- calcium, (110)-oriented slab, ca. 14 Å thick: PBE calculated bandgap energy 0.00 eV
- baddeleyite-type hafnium oxide, Ta at the Hf position (Ta_Hf), doped with 12.5% tantalum: PBE total spin magnetic moment of the cell 1 μB